DFT results

AgInGeTe₃S (P1) by HSE06 (remark: doubtful: it includes the strain energy of another functional's geometry) => energy of mixing from AgInGeS4 and AgInGeTe4 in the I-4 structure 15.92 meV/atom